Calculated properties

Q: What does r2SCAN-L give for the (001) LaIrIn2 surface (space group Cmcm) (16.3 Å thick) (remark: doubtful: it includes the strain energy of another functional's geometry)?
A: The specific surface energy is 1.00 J m⁻².

Q: What does r2SCAN give for the (100) WPtNi surface (space group I4mm) (5.4 Å thick)?
A: The specific surface energy is 2.57 J m⁻².

Task: estimate the PET-OMat-S (machine-learned potential) result for the (11-20) PtPd2Au surface (space group C2/m) (6.9 Å thick).
Answer: specific surface energy 1.47 J m⁻²

Task: estimate the PBEsol result for the (001) BaAuBiSe3 surface (space group P21/m) (9.1 Å thick).
Answer: specific surface energy 0.32 J m⁻²

Task: estimate the HSE06 result for the (11-20) RbMgCrF6 surface (space group P312) (10.5 Å thick).
Answer: specific surface energy 0.63 J m⁻²

Task: estimate the PET-OMAD-S (machine-learned potential) result for the (110) surface of Mg4ZnSn3 (space group P4/mmm) (6.8 Å film).
Answer: specific surface energy 0.59 J m⁻²

Q: What does HISS give for the (110) BaScAuS3 surface (space group Cmcm) (3.8 Å thick) (remark: doubtful: it includes the strain energy of another functional's geometry)?
A: The specific surface energy is 0.53 J m⁻².

Task: estimate the HSE06 result for the (10-10) surface of TaIrCo (space group P63/mmc) (11.0 Å film) (remark: doubtful: it includes the strain energy of another functional's geometry).
Answer: specific surface energy 2.68 J m⁻²

Q: What does r2SCAN+D4 give for the (11-20) surface of Ac2S2Te (space group P-3m1) (9.7 Å film)?
A: The specific surface energy is 0.77 J m⁻².

Task: estimate the AM05 result for the (10-10) La3In2Ge surface (space group P-3m1) (4.7 Å thick) (remark: doubtful: it includes the strain energy of another functional's geometry).
Answer: specific surface energy 0.99 J m⁻²

Q: What does r2SCAN give for the (100) surface of CrSnO4 (space group I-4m2) (5.7 Å film)?
A: The specific surface energy is 0.91 J m⁻².

Q: What does PBEsol give for the (110) surface of ZrO2 (space group Pca21) (7.3 Å film)?
A: The specific surface energy is 1.47 J m⁻².
Experimentally, ZrO2 (monoclinic, P21/c) has a mean surface energy of 1.9 J/m² (surface enthalpy, derived from experimental data).